First-principles data

Crystal & Symmetry & System & Functional & Remark & Result \\
\hline
moissanite-6H (SiC) & - & +2% biaxial strain in the (11-20) plane & GFN1-xTB (tight binding) & - & ΔE vs. the undeformed cell 12.45 meV per atom; average of the two in-plane principal stresses (tension taken as positive) 8.631 GPa \\
trigonal ordered Mg₀.₅Zn₀.₅O & P3̄m1, #164 & +1% uniaxial strain along [0001], other dimensions held & DFT (LDA) & - & ΔE vs. the undeformed cell 1.029 meV per atom; axial stress under uniaxial loading (tensile positive) 3.547 GPa \\
MoPt2 & Immm & -0.8% biaxial strain in the (100) plane & DFT (PBEsol) & without LO-TO splitting & maximum zone-center phonon frequency (no LO-TO splitting) 192 1/cm \\
CaBiSbF8 & Cm & - & r2SCAN+D3(BJ) & - & lowest optical phonon frequency at Γ (imaginary shown as negative) 40.02 1/cm \\
Pt5Se6Te4 & P3m1 & at 2 GPa & r2SCAN+D3(BJ) & without LO-TO splitting & maximum zone-center phonon frequency (no LO-TO splitting) 212 1/cm \\
rhombohedral Zr₂Pt₂GeC & R3m, #160 & - & HLE17 & - & me* 0.11 m₀ \\
trigonal Mg₆IrAg₂ & P3̄m1, #164 & - & hybrid DFT (HSE06) & - & D(E) averaged from about 0.2 eV below to about 0.2 eV above EF 0.326 states/eV per atom \\
hexagonal MoNi₂ & P6/mmm, #191 & - & EAM (force field) & - & lowest optical phonon frequency at Γ (imaginary shown as negative) -28.15 1/cm \\
orthorhombic Ge₇C & Amm2, #38 & +1.6% biaxial strain in the (001) plane & DFT (r2SCAN) & - & cell volume per atom 20 Å³/atom \\
AgGa3As2Se2 & P-4m2 & - & LC-ωPBE & - & calculated lowest direct bandgap 5.712 eV \\
tetragonal Zr₃In₂Zn & P4/mmm, #123 & - & LDA+SOC & - & D(E) averaged from about 0.2 eV below to about 0.2 eV above EF 0.741 states/eV per atom \\
HP3-SiS₂ & - & +1.12% shear strain between [110] and [001] & DFT (r2SCAN) & - & lowest optical phonon frequency at Γ (imaginary shown as negative) 124.1 1/cm; direction-averaged optical dielectric constant 4.848; long-wavelength index of refraction (isotropic average) 2.202 \\